Computed values

- alpha-PbO2-type germanium(IV) oxide (No. 60), temperature: 300, bands: hse06, carriers: electrons, doping: 19: r²SCAN's bands fitted to HSE06's (without spin-orbit coupling) E_g (HSE06) of the input bands 3.98 eV
- 2H-tungsten(IV) telluride, temperature: 900, bands: hse06, carriers: electrons, doping: 19: r²SCAN's bands fitted to HSE06's (without spin-orbit coupling) E_g (HSE06) of the input bands 1.41 eV
- PbSnS2 (P21/m), temperature: 600, bands: hse06, carriers: electrons, doping: 19: r²SCAN's bands fitted to HSE06's (without spin-orbit coupling) E_g (HSE06) of the input bands 1.21 eV